DFT-PBEsol run on Cs5AgAs2 (R-3m) finished: computed smallest direct gap = 1.235 eV
DFT-r2SCAN run on Pd3In (Pm-3m), +0.8% uniaxial strain along [111] finished: lattice constant a = 4.010 Å, density = 11.18 g/cm³, mean distance to the nearest neighbour = 2.826 Å, shortest distance from In to its first shell of neighbours = 2.826 Å, longest distance from In to its first shell of neighbours = 2.845 Å, mean transverse strain = -0.247 %